Within r2SCANh, Lu11CuTa4O28 in P1 is found to have a ΔHf of -3.47 eV/atom.

Within DFT-r2SCAN, shandite-type Ni3Sn2S2 in R-3m is found to have a ΔHf of -0.39 eV/atom.

Sc4Co7Ge6 in Im-3m was studied in DFT-r2SCAN, where its ΔHf equals -0.54 eV/atom.

Within DFT-r2SCAN, Sc4Ti9C11 in C2/m is found to have a ΔHf of -0.86 eV/atom.

inverse Heusler Mn2CoSi was studied in DFT-r2SCAN, where its ΔHf equals -0.32 eV/atom.

Hf2CuGe2PS in P4/nmm was studied in DFT-r2SCAN, where its ΔHf equals -0.89 eV/atom.

Sr2MgTeO6 in I4/m was studied in DFT-r2SCAN, where its ΔHf equals -2.57 eV/atom.

CaAu3Ga4 in P4/mmm was studied in r2SCAN+rVV10, where its ΔHf equals -0.44 eV/atom.